compound, space group, system, method, remark, result
Sc2TaNbO8, C2, -, DFT-PBE, -, volume per atom 11.3 Å³ per atom
BP, "Fmm2, no. 42", "nanosheet, 5-layer stack", DFT (LDA), -, ionization potential (IP) 5.34 eV
HfZr2N3, P-3m1, "C substituting for N (next to 6 Zr), 16.7% C", DFT-PBE, -, electronic density of states near the Fermi level (within about 0.4 eV) 0.298 states/eV per atom
(110)-oriented zincblende SiGe surface, -, 15.7 Å thick hydrogen-passivated film, rSCAN, -, E_vac − E_CBM 3.54 eV
HfCo2Si2, "I4/mmm, no. 139", with -1.5% equibiaxial strain parallel to (001) in the ordered crystal's frame, DFT-PBE, -, lattice parameter a 3.680 angstrom; cell length c 9.700 angstrom
(100)-oriented Pd4S surface, "P-42_1c, no. 114", thickness t = 10.2 Å, DFT-r2SCAN, -, work function 4.80 eV
double perovskite Ba2ScNbO6, Fm-3m, "Ti substituting for Nb, 1 in 4", TPSS, doubtful, net magnetic moment of the simulation cell (spin only) 0.333 Bohr magnetons; largest on-site spin moment 0.026 Bohr magnetons
B2 LuIr, Pm-3m, "Sc substituting for Lu, 12.5% Sc", DFT-PBEsol, doubtful, electronic density of states near the Fermi level (within about 0.4 eV) 0.420 states/eV per atom